First-principles data

compound & space group & case & theory & remark & result \\
\hline
tetragonal CrOF3 (chromium oxide trifluoride) & #76 & neutral fluorine vacancy defect (site 2 of 3), 40-atom cell & HLE16 & - & net μ_spin per cell 9 Bohr magnetons; largest local spin magnetic moment μ_spin 2.790 Bohr magnetons \\
D019 Ni3In & - & sodium atom occupying an indium lattice site, 1 in 6 & DFT (r2SCAN) & doubtful: the average over energy may be far from the value at the Fermi level itself, and can even change the other way & spin polarization near EF -49.63 % \\
tetragonal Ti3NbFe2 (110) & #123 & 6.2 Å film & DFT (r2SCAN) & - & E_surf 2.45 J/m2 \\
hexagonal Nb4B2SnS & #187 & neutral boron antisite on the sulfur site, 32-atom cell, from the pure elements & DFT (PBEsol) & - & defect formation energy 2.27 eV \\
FeW7B4 & C2/m & close pair & SevenNet-0 (machine-learned potential) & - & energy change ΔE on forming the pair from isolated defects 0.142 eV \\
L21 Co2FeAl & - & manganese atom occupying a cobalt lattice site, 1 in 16 & hybrid DFT (HSE06) & - & density of states N(E) averaged over approximately EF ± 0.4 eV 0.349 states/eV per atom; spin polarization near EF -23.54 %; net μ_spin per cell 44.11 Bohr magnetons; largest local spin magnetic moment μ_spin 3.553 Bohr magnetons \\
2H-LiNbS2 & #194 & - & DFT (PBEsol) & - & calculated band gap 0.77 eV \\
monoclinic ordered In0.5Ga0.5S & #12 & - & MACE-MPA-0+D3(BJ) (machine-learned potential) & - & B0 34 GPa \\
Fe3Ni5 & Cmmm & - & optB88-vdW & - & density of states N(E) averaged over approximately EF ± 0.4 eV 0.918 states/eV per atom; spin polarization near EF -53.05 %; largest local spin magnetic moment μ_spin 2.700 Bohr magnetons \\
orthorhombic Ga2TaSbO8 & #65 & germanium atom occupying a gallium lattice site, 1 in 8 & DFT (PBEsol) & - & calculated widest DOS gap near the Fermi level EF 1.504 eV; calculated energy gap between occupied and unoccupied states 0.000 eV \\
monoclinic ordered Fe2Se0.5S2.5 & #5 & - & DFT (PBEsol) & - & calculated band gap 0.00 eV \\
ReTe2 & P-1 & - & HSE12 & - & calculated band gap 1.00 eV \\
orthorhombic BaGa4O7 & #31 & cadmium atom occupying a gallium lattice site (site 1 of 2), 1 in 16 & DFT (PBEsol) & - & substitutional energy 4.49 eV \\
monoclinic ScIn6GaN8 & #12 & neutral indium vacancy defect (site 2 of 3), 32-atom cell, from the pure elements & DFT (r2SCAN) & - & defect formation energy 4.75 eV \\
monoclinic Mg3Y4Ru2 (110) & #10 & 10.2 Å film & DFT (PBEsol) & - & E_vac − EF 3.21 eV \\
rhombohedral Sb2Se2Te & #160 & - & r2SCAN+rVV10 & - & calculated widest DOS gap near the Fermi level EF 0.528 eV; calculated energy gap between occupied and unoccupied states 0.528 eV \\
trigonal AgZnIn & #156 & magnesium atom occupying an indium lattice site, 1 in 9 & r2SCAN+SOC & doubtful & density of states N(E) averaged over approximately EF ± 0.4 eV 0.284 states/eV per atom \\
trigonal Zr2Pd4ZnAl & #164 & - & hybrid DFT (HSE06) & - & calculated band gap 0.00 eV \\
orthorhombic Sc2Te3 (scandium(III) telluride) & #71 & (010) surface, 17.3 Å film & DFT (PBEsol) & - & E_surf 0.34 J/m2 \\
monoclinic Y2Zr2O7 (yttrium zirconate) & #12 & (010) surface, 9.4 Å film & DFT (LDA) & - & calculated band gap 3.62 eV \\
rhombohedral ScZn2BiO6 & #146 & gold atom occupying a zinc lattice site (site 2 of 2), 1 in 8 & SCAN+rVV10 & - & net μ_spin per cell 1 Bohr magnetons; largest local spin magnetic moment μ_spin 0.510 Bohr magnetons \\
hexagonal Al3As2Sb (10-10) & #186 & 10.7 Å film & DFT (r2SCAN) & - & EA 3.76 eV \\
rhombohedral YSc2Pd4Zn & #166 & - & DFT (PBEsol) & - & calculated band gap 0.00 eV \\
tetragonal Pd5ZnSe & #123 & chlorine atom occupying a selenium lattice site, 1 in 4 & PET-MAD-S 1.6 (machine-learned potential) & - & substitutional energy 1.20 eV \\